Simulation summary

compound & system & theory & remark & segregation energy E$_{seg}$ (zero: solute substituting in bulk NiSi$_{2}$, negative: bound) [eV] \\
\hline
P substituting for Si at the Σ11 (113)[1-10] symmetric tilt grain boundary in fluorite NiSi2 & substituting for Si 1.3 Å from the boundary plane, one solute atom per 0.72 nm² & r²SCAN & not checked against measurements & -0.19 \\